Calculated properties

compound  space group  system  functional  remark  result
a 5-atom W cluster on bare C54-TiSi2(001)  -  lowest form found, unreacted with the surface  r2SCAN+rVV10  this method missed its lab check; rests on an intact structure that is metastable against reacting with the surface; the thin slab distorts; the surface is metastable, as it has a lower form  binding energy per atom against isolated adatoms (positive if bound) 1.42 eV; energy to detach one atom as an isolated adatom 1.59 eV; energy per atom relative to the bulk metal 1.85 eV; binding energy per atom against free atoms (positive if bound) 6.50 eV; energy to split into adsorbed clusters of 3 and 2 atoms 2.56 eV
Si,C-codoped wurtzite Al0.67Sc0.33N with 2.08% of the cation sites occupied by Si and 2.08% of the anion sites by C  -  stress-free, single Al31Sc16SiCN47 special quasirandom structure, lowest-barrier path found without constraints for polarization reversal in 48 formula units  HSE06 on r2SCAN+rVV10 geometries  not checked against measurements  switching barrier 54.5 meV per formula unit
α-cristobalite SiO2(101) with 4.9 Q³ silanols/nm²  -  O atom (in C3H9O4Si; bonded to O and C; accepting an H bond from O) of the adsorbed product of the step O-SiMe2(OMe)* + O3 → O-SiMe(OMe)(OOOMe)* (earlier: SiMe2(OMe)2 binds at O-H and loses OMe as MeOH), surface coverage 0.61 nm⁻²  PBEsol ΔSCF on r2SCAN+rVV10 geometries  not checked against measurements; the product may have lower forms  core-level O 1s binding-energy shift (relative to O bonded to O in gaseous O3) -1.83 eV
H–Ge(111) (one Ge–H bond per surface Ge)  -  band of the symmetric Hf-N stretch of N bonded to two C and Hf (mixed with the rock of CH3 bonded to N; symmetric N-C stretch of CH3 bonded to N; one mode per cell) at the reacting site after the step Ge-H* + Hf(NMe2)4 → Ge-Hf(NMe2)3* + HNMe2, A_cell = 1.2 nm²  r2SCAN+rVV10  the product may have lower forms  mean length of the stretching bonds 2.008 Å; Cartesian force constant between the bond's two atoms (along the bond) 20.0 eV/Å²; share of the named motion in the band 47 %
Mo_Al near the a-Al2O3/monolayer MoS2 interface  -  2.3 Å from interface 1 in a-Al2O3, coordinated by 4 O  r2SCAN+rVV10  one site in one model; the glass itself may hold the carrier; includes a wider rearrangement of the stack; not converged with the cell's size; the same calculation in HSE06 missed its lab check  transition level above valence band of monolayer MoS2 (+3/+2) 0.39 eV; transition level above valence band of monolayer MoS2 (+2/+1) 0.96 eV
amorphous In-Ga-Zn-O (In:Ga:Zn = 4:1:1)  -  O atom (neighbours Ga at 1.89 Å (which has 4 O), Ga at 1.97 Å (4 O), Zn at 2.10 Å (4 O), In at 2.19 Å (5 O); 2.48 Å from the defect) at an O vacancy holding one H (charge -1; as H on metal; the missing O was bonded to 2 In, 1 Ga and 1 Zn; nearest metals Zn at 2.0 Å, In at 2.2 Å, In at 2.3 Å, Ga at 2.5 Å and Ga at 3.3 Å)  r2SCAN ΔSCF  not checked against measurements; a learned potential made the glass; it may ionize in a larger cell; metals trap two of the electrons, and in HSE06 such forms are almost never as stable as charge +1; without the cell's charged background, about 0.2 eV higher per unit of positive charge  core-level O 1s binding-energy shift (relative to its element's mean in the defect-free film) 1.03 eV
hexagonal La2O3  P-3m1  Ge on La's site next to interstitial H, charge +2, C1 symmetry, atom: the defect's H, with 1 O and 3 La as neighbours  DFT (r2SCAN)  -  distance H···O (to the nearest acceptor that the O-H faces) 1.94 Å; distance O···O (to the nearest acceptor that the O-H faces) 2.82 Å; angle O-H···O (to the nearest acceptor that the O-H faces) 149 degrees
diamond cubic Si  Fd-3m, #227  Sn–Cu complex (Sn_{Si}–Cu_{i}), charge 0, spin 1/2, about C2v symmetry, nucleus: Si with 4 Si at 2.35 to 2.36 Å, 4.8 Å from the atom with the most spin, mean of 2 alike  r2SCAN on HSE06 geometries  probably depends on the cell's size; the isotropic part lacks core polarization  isotropic ²⁹Si hyperfine coupling a -75.2 MHz; axial ²⁹Si hyperfine coupling b (A∥ = a + 2b) -2.61 MHz
F-covered Au(100) at a coverage of 17.8 F atoms/nm², starting from the clean surface  -  A = 1.34 nm² per surface cell  r2SCAN+rVV10  a rebuilt layer, which a real surface needn't reach  number of broken back bonds in the cell 36
monoclinic ZrO2  -  substitutional N on the O site (NO), O site, CN = 3 (Zr), d_avg = 2.09 Å, M = 1 μB (q = 0), 0 μB (q = -1), metastable at q = -1  hybrid DFT (HSE06)  one charge is never the lowest (negative U); such values missed their lab check  relaxation energy (charge 0, from the geometry of charge -1) 1.15 eV; Huang Rhys factor (charge 0, from the geometry of charge -1) 26; effective phonon energy (charge 0, along the 0/-1 configuration coordinate) 39 meV; relaxation energy (charge -1, from the geometry of charge 0) 1.16 eV; Huang Rhys factor (charge -1, from the geometry of charge 0) 25; effective phonon energy (charge -1, along the 0/-1 configuration coordinate) 41 meV
amorphous gallium-zinc oxide (2:1 Ga:Zn)  -  Zn atom (bonded to 4 O at 1.90 to 2.09 Å), non-defective cell, melt-quench realization 8  HSE06 on r2SCAN geometries  such values missed their lab check; a learned potential made the glass  quadrupole coupling C_Q of ⁶⁷Zn 25.8 MHz
HfO2  Pca21  Mg on Hf's site next to Mg on Hf's site, in its lowest form at each charge  DFT (r2SCAN)  not checked against measurements  relaxation volume (charge -2, Fermi level at the valence band top) 4.5 Å³; relaxation volume (charge -2, Fermi level at the conduction band bottom) 0.9 Å³; slope of the formation energy with tensile biaxial strain in the (001) plane (charge -2, Fermi level at the valence band top) 16 meV/%; slope of the formation energy with tensile strain under uniaxial stress along [100] (charge -2, Fermi level at the valence band top) 78 meV/%
self-trapped holes (a peroxide at charge +2) in amorphous In-Ga-Zn oxide (In:Ga:Zn = 2:3:1)  -  on atoms near (within a few Å) an O site at the VBM, original bonds O–Ga 1.86 Å, O–Zn 1.88 Å, O–In 2.06 Å, E_F at CBM, referenced to the defect-free film  HISS  a learned potential made the glass; not checked against measurements, and a related check on crystals missed; one site in one model  formation energy (charge +2) 4.24 eV
rhombohedral LaAlO3  R-3c  Sr on La's site, net spin 2 μB at charge +1 and 1 μB at charge 0  HISS  such values missed their lab check  effective phonon energy (charge +1, along the +1/0 configuration coordinate) 28 meV; relaxation energy (charge 0, from the geometry of charge +1) 1.30 eV; Huang Rhys factor (charge 0, from the geometry of charge +1) 36; effective phonon energy (charge 0, along the +1/0 configuration coordinate) 31 meV; emission width at 0 K (electron capture at charge +1) 0.56 eV
Ta3N5  Cmcm, #63  substitutional Ag on the Ta site (AgTa), occupying 8f with 6 N neighbours at an average 2.09 Å  hybrid DFT (HSE06)  less sure for a partly filled d or f shell; a charge may not be stable  transition level above valence band (+4/+2) 0.15 eV; transition level below conduction band (+4/+2) 2.12 eV
amorphous InGaZnO4 with 6.9 OH per nm²  -  band of the O-H stretch of hydrogen-bonded OH bonded to In and Zn (one mode per cell) at the reacting site before the step O-H* + O-SiH2(NHtBu)* → (O)2SiH2* + tBuNH2 (earlier: SiH2(NHtBu)2 binds at O-H and loses NHtBu as tBuNH2), 1.2 nm² cell  DFT (PBEsol)  not checked against measurements; one small patch, and a learned potential made the glass  infrared intensity (per cell, field normal to the surface) 5.1 km/mol
CH3CH2I* → CH3CHI* + H* on Ir(111) with 2.5 Me-amd per nm²  -  1.61 nm² cell, Me-amd: N,N'-dimethylacetamidinate  RPBE//rev-vdW-DF2  any barrier to entering the layer is left out  energy of the transition state relative to the gas-phase reactant 2.21 eV
atomic O adsorbed on Al-terminated RuAl(100) precovered with 11.2 CO per nm²  -  1.07 nm² cell  rev-vdW-DF2  the layer rearranges into a higher form than its reference, and a lower one may exist  shortest bond from adsorbate O to surface Al 1.81 Å; shortest bond from adsorbate O to surface Ru 2.35 Å
the gas-phase dissociative electron attachment e⁻ + SiF(OMe)3 → Si(OMe)3⁻ + F  -  -  CCSD(T)//ωB97X-D3(BJ)  not checked against measurements  thermochemical threshold energy at 0 K 5.68 eV
bare Ru(0001) surface  -  band of the Ti-Cl stretch of Cl bonded to Ti (one mode per cell) at the reacting site before the step TiCl3* → TiCl2* + Cl* (earlier: TiCl4 dissociates at its bond to Cl), A_cell = 1.0 nm²  rev-vdW-DF2  not checked against measurements  infrared intensity (per cell, field normal to the surface) 28 km/mol
β-Si3N4(0001) with 6.0 NH2 and 6.0 NH per nm², then modified (NH2 replaced by Br: 0.7 per nm²)  -  recoil ejection of SiBr from the surface, SiBr launched as a whole along the outward normal, its Si having 3 bonds to surface N and lying 2.30 Å below the outermost atom, 1.50 nm² surface cell, T = 0 K  RPBE on r2SCAN geometries  not checked against measurements  frozen-atom removal energy (to take neutral SiBr far away with every atom frozen) 11.27 eV
thermal ALD of W on W(110) from WCl5, then NH3  -  doses: 10 Pa for 2 s then 100 Pa for 10 s, with 5 s purges  a mean-field microkinetic model on optB88-vdW//rev-vdW-DF2 (worse than guessing on published processes)  this model missed its lab check; saturation is unsure, as dense layers rebuild the surface; no growth of W; that may be false, as this functional puts deposition too far uphill  net W growth per cycle (300 °C) 0.00 atoms/nm²; net W growth per cycle (400 °C) -0.011 atoms/nm²
Ta2N  P-31m, #162  one He atom captured by the N monovacancy, lowest-energy N site  r2SCAN+rVV10 on rescaled r2SCAN geometries  not checked against measurements  log10 of the vacancies per host atom needed to trap half of the He (100 °C) -16.0; log10 of the vacancies per host atom needed to trap half of the He (400 °C) -9.0; log10 of the vacancies per host atom needed to trap half of the He (800 °C) -5.7
one HF molecule on suspended graphene containing a single-ring six-atom hole  -  -  rev-vdW-DF2 on r2SCAN+rVV10 geometries  r2SCAN+rVV10 missed its lab check on the few such cases measured; the molecule can also react with the sheet  adsorption energy (in its physisorption well, negative if bound) -0.238 eV